Computed values

We ran PBEsol on KNa2TlBr3Cl (Pm) and found that its static dielectric constant is 9.3. We ran PBEsol on LaY3Pd4O10 (Pm, monoclinic) ((001)-plane biaxial strain: -1.2%) and found that its static dielectric constant is 18.1. We ran r2SCAN on geikielite (MgTiO3) (R-3) (-3.6% uniaxial strain along [1-100]) and found that its static dielectric constant is 17.4. As measured, unstrained MgTiO3 (R-3) has a static permittivity of 16 (ceramic, at 1 MHz). We ran r2SCAN on CaY2S3O (Cm, monoclinic) and found that its static dielectric constant is 13.1. We ran r2SCAN on AcScWO6 (P312, trigonal) and found that its static dielectric constant is 23.2. We ran PBEsol on Cu2InGaTe4 (I-4, tetragonal) (remark: doubtful) and found that its static dielectric constant is 16.2. When wurtzite MgSe (P63mc) (+1% biaxial strain in the (0001) plane) is calculated with PBEsol, the static dielectric constant is 7.4. We ran PBEsol on TiSiO4 (I-4m2) and found that its static dielectric constant is 4.9. As measured, Ti0.5Si0.5O2 (alloy) has a static permittivity of 23 (sol-gel film calcined at 600 C, 0.5 kHz to 13 MHz, approximate). We ran PBEsol on Ga2Si2O7 (C2/m, monoclinic) and found that its static dielectric constant is 17.2. We ran r2SCAN on GeGa2O4 (Ama2, orthorhombic) and found that its static dielectric constant is 9.2. We ran PBEsol on LiYTe2 (P3m1) and found that its static dielectric constant is 13.9. We ran r2SCAN on Mg2SiO4 (P-3m1, trigonal) and found that its static dielectric constant is 7.5. In experiments on Mg2SiO4 (forsterite, orthorhombic, Pnma), the static permittivity is 6.2. We ran r2SCAN on CsRb2BiF6 (R3, rhombohedral) (+1% biaxial strain in (0001), no Poisson relaxation) and found that its static dielectric constant is 6.7. When CsYHgF6 (P312) (+2% uniaxial strain along [0001]) is calculated with PBEsol, the static dielectric constant is 7.4. We ran PBEsol on K3Lu3Se4S2 (C2/m, monoclinic) and found that its static dielectric constant is 12.7. When NaBaTeF (P4/nmm, tetragonal) is calculated with r2SCAN+D3(BJ)-ATM, the static dielectric constant is 10.0.